According to HSE06 hybrid DFT, TaIn₃ (space group #139) has an elastic constant C33 of 197.5 GPa, an elastic constant C44 of 51.14 GPa, a Poisson's ratio (Hill average) of 0.270, a longitudinal speed of sound in a polycrystal of 4.189 km/s, a transverse speed of sound in a polycrystal of 2.351 km/s and an elastic Debye temperature of 284.0 K.
According to HSE06 hybrid DFT, Ba₄Zr₃PbO₁₂ (space group #229) (+0.8% uniaxial strain along [111]) has a volume of 15.0 Å³ per atom.
According to r2SCAN meta-GGA, Ga₂TaAsO₈ (space group #65) (-2.4% biaxial strain in the (010) plane) has a lattice constant a of 6.150 Å, a lattice constant b of 6.629 Å, a lattice constant c of 5.804 Å, a density of 7.345 g/cm³, a mean distance to the nearest neighbour of 1.855 Å and a shortest distance from As to its first shell of neighbours of 1.798 Å.
According to EAM (force field), B2 TiCo (space group Pm-3m) has a volume of 14.2 Å³ per atom.